Task: estimate the optB88-vdW//r2SCAN+rVV10 result for the reaction [C3H4F3S]* + Hf(NMe2)4 → NMe2* + [C3H4F3S]Hf(NMe2)3 (Hf(NMe2)4 = tetrakis(dimethylamido)hafnium) at a full inhibitor layer of CF3C2H4SH (bound by CF3C2H4SH + OH* → C3H4SF3* + H2O; 3.3 per nm²) on a-HfO2 slab with 6.7 surface OH per nm² (in-plane cell area 1.19 nm²) (remark: not checked against measurements; from a constrained structure, not a true saddle; one patch of a glass that a learned potential made).
Answer: ΔETS (vs. separated reactants) 0.58 eV and activation barrier from the adsorbed state 1.64 eV